[r2SCAN] tetragonal double perovskite strontium zinc tungstate: theoretical density = 6.93 g/cm3
[r2SCAN] Sc11Y (P6/mmm, No. 191): theoretical density = 3.12 g/cm3
[r2SCAN] Sn4AlAu3Sr2 (P-4m2, No. 115): theoretical density = 8.47 g/cm3
[r2SCAN] copper aluminate spinel: theoretical density = 4.57 g/cm3 [experimental value: density = 4532 kg/m³ (293 K)]
[r2SCAN] Au3PdY2Ge4 (P-4m2, No. 115): theoretical density = 9.90 g/cm3
[r2SCAN] FeMgSc4 (F-43m, No. 216): theoretical density = 3.27 g/cm3
[r2SCAN+rVV10] K(O2)F2 (C2/m): theoretical density = 2.27 g/cm3
[r2SCAN+U] LaNiO3 (Pnma): theoretical density = 7.16 g/cm3 [experimental value: LaNiO3 (rhombohedral, R-3c): density = 7.219 g/cm³]
[r2SCAN] Ca2SiO3Cl2 (I4/m, No. 87): theoretical density = 2.82 g/cm3
[r2SCAN+rVV10] Au2BaSb2 (P2_1/m, No. 11): theoretical density = 9.80 g/cm3
[r2SCAN] LaScO3 (I4/mcm): theoretical density = 5.84 g/cm3 [experimental value: LaScO3 (perovskite, Pnma): density = 5.786 g/cm³ (from unit-cell volume)]
[r2SCAN] Rb2RuO4 (Pnma) (remark: elastically unstable): theoretical density = 4.01 g/cm3